Calculated properties

a vacancy of W beside an adatom of H in free-standing monolayer 2H-WS2 | HSE06 (remark: such values missed their lab check) | (-1/-2) double acceptor level above the valence band: 2.36 eV | (-1/-2) double acceptor level below the conduction band: 0.00 eV | (-1/-2) charge transition level relative to the vacuum level: -3.75 eV
amorphous SiO2 with 4.1 OH/nm², tricarbonyl(2,3-dimethylbutadiene)ruthenium adsorbed on a full inhibitor layer of (dimethylamino)trimethylsilane (bound by SiMe3(NMe2) + H* → SiC3H9* + C2H7N; 2.8 per nm²), supercell area of 1.45 nm² | optB88-vdW//r2SCAN+rVV10 (remark: not checked against measurements; one patch of a glass that a learned potential made; the slab has a lower form) | molecular ΔE_ads (negative for binding): -0.77 eV
a Ge dangling bond (backed by three Ge) near the interface of Al2O3 on Ge(001), 0.7 Å into the Ge from interface 1, the upper (001) face of Ge against Al2O3, total charge +1, reaction: Ge-H + H on an anion → bare Ge + H2 | HISS (remark: one path at one site in one model; an end point may not be fully relaxed; the reactants have a lower arrangement; not checked against measurements) | forward barrier height: 2.53 eV
bare Ru(0001) slab, HfCl4 adsorbed on a full inhibitor layer of trimethylamine (bound by NMe3 → C3H8N* + ½ H2; 3.2 per nm²), less one molecule per cell,, supercell area of 1.57 nm² | transition-state theory on r2SCAN+rVV10 (remark: not checked against measurements; with estimated vibrations) | Arrhenius E_des for intact molecular desorption at 250 °C: 2.42 eV | log10 A (s⁻¹), molecular desorption, 250 °C: 17.6 | log10 of the first-order rate constant for molecular desorption in s⁻¹ at 150 °C: -11.3 | log10 of the first-order rate constant for molecular desorption in s⁻¹ at 250 °C: -5.8 | log10 of the first-order rate constant for molecular desorption in s⁻¹ at 350 °C: -2.0